## beta-trisilicon tetranitride, P63 starting geometry
vdW-DF-cx results
remark: doubtful: it includes the strain energy of another functional's geometry
energy relative to the P31c structure: -3.37 meV/atom